Task: estimate the r²SCAN+rVV10 result for a surface Cu atom (bonded to 9 Cu, and to C and W of the adsorbate; 0.2 Å above the adsorbate-free surface's top heavy atom; one of 2 alike) beside the adsorbed product of the step W(CO)5* → W(CO)4* + CO* (earlier: W(CO)6 dissociates at its bond to CO) on clean Cu(111) (adsorbed at a surface density of 1.14 × 10¹⁴ per cm²) (remark: the product may have lower forms).
Answer: smallest bond length d(Cu–Cu) 2.48 Å, largest bonded Cu–Cu distance 2.64 Å, copper–carbon bond distance to the adsorbate 2.40 Å and copper–tungsten bond distance to the adsorbate 2.92 Å